| crystal | system | theory | remark | C_Q(¹⁷O) [MHz] |
|---|---|---|---|---|
| amorphous InGaZnO4 of low density (5.24 g/cm³) | O atom (bonded to 1 In, 1 Ga and 1 Zn; 3.40 Å from the defect) at an O vacancy (charge 0; the missing O was bonded to 2 Ga and 1 Zn; nearest metals Ga at 1.5 Å, Ga at 1.6 Å, Zn at 1.9 Å, Zn at 3.1 Å and Ga at 3.7 Å) | HSE06 on r2SCAN geometries | such values missed their lab check; a learned potential made the glass | 5.39 |